DFT results

At the r²SCAN+rVV10 level, PuTe in Fm-3m shows a formation energy from the elements of -1.4 eV atom⁻¹.
According to r²SCAN+rVV10, Rb₂CuBr₃ in #62 has a minimum Cu–Br interatomic distance of 2.45 angstrom and a minimum Rb–Br interatomic distance of 3.38 angstrom.